Task: estimate the rev-vdW-DF2 result for ZnF on the (111) surface of rhodium.
Answer: q_Bader(ads) 0.09 e, ΔΦ upon adsorption (1 adsorbate per 1.01 nm²) 0.99 eV and highest harmonic wavenumber of the adsorbate 622 cm-1

Q: What does rev-vdW-DF2 give for Ru(chd)(CO)2 adsorbed on Ru(0001) (chd: 1,3-cyclohexadiene)?
A: The q_Bader(ads) is -0.82 e, the ΔΦ upon adsorption (1 adsorbate per 1.59 nm²) is -0.63 eV and the highest harmonic wavenumber of the adsorbate is 3103 cm-1.

Task: estimate the r2SCAN+rVV10 result for SiMe3(OEt) adsorbed on bare Mo(110) (molecularly adsorbed at 0.89 per nm²).
Answer: total Bader charge summed over the adsorbate atoms, net of nuclear charge -0.14 e and ΔΦ -1.37 eV

Task: estimate the rev-vdW-DF2 result for cyclo-C(CF₃)CHC(CF₃)OSiO_ads at the Ir(211) surface.
Answer: q_Bader(ads) 0.38 e, ΔΦ upon adsorption (1 adsorbate per 1.82 nm²) 0.15 eV and highest harmonic wavenumber of the adsorbate 3093 cm-1

Q: What does r2SCAN+rVV10 give for ZrCl₄-adsorbed α-quartz SiO₂ (0001) surface, 9.7 geminal silanol groups/nm² (molecularly adsorbed at 0.70 per nm²)?
A: The total Bader charge summed over the adsorbate atoms, net of nuclear charge is -0.04 e and the adsorption-induced change in vacuum level, ΔE_vac is 0.74 eV.